| compound | symmetry | case | theory | result |
|---|---|---|---|---|
| O8SiSrV2 | P-3 | (10-10)-oriented surface, 9.2 Å slab | DFT (PBEsol) | CBM depth below vacuum 5.63 eV |
| Br6Tl2Zr | R-3 | - | optB88-vdW | volume per atom 32.3 A^3/atom |
| CrN3NbW | Cm | - | PBEsol+DMFT | highest long-lived on-site d-electron moment in the paramagnetic (PM) phase 3.343 μB; maximum equal-time d-shell moment 3.542 μB |
| BiCaO3 | P21/c | (010)-oriented surface, 6.0 Å slab | DFT (PBEsol) | CBM depth below vacuum 4.45 eV |
| CoGe2Pt | P21/m | Fe-for-Co substitution, sublattice concentration 1/8 | r²SCAN+rVV10 | near-Fermi-level density of states (DOS, window half-width ≈ 0.4 eV) 0.311 states/eV per atom |
| Ta3Nb5C6Si2 | P3m1 | W substituting for Ta (site 3 of 3), 16.7% W | WC | near-Fermi-level density of states (DOS, window half-width ≈ 0.4 eV) 0.405 states/eV per atom |
| half-Heusler CuMgSb | F-43m | (110)-oriented surface, 4.4 Å slab | DFT (PBEsol) | surface formation energy 0.83 J/m^2 |
| MoSi2-type PdTi2 | - | Sb-for-Pd substitution, sublattice concentration 1/9 | MACE-MPA-0 (machine-learned potential) | substitution energy 0.98 eV |